[DFT (r2SCAN)] monoclinic gallia, substitutional Pb impurity at the Ga site (PbGa), Ga_oct site, defect charge +1: smallest eigenvalue of the on-site force-constant matrix of Pb = 19.1 eV/Å², middle eigenvalue of the on-site force-constant matrix of Pb = 26.6 eV/Å², on-site force constant of Pb along the stiffest direction = 30.9 eV/Å²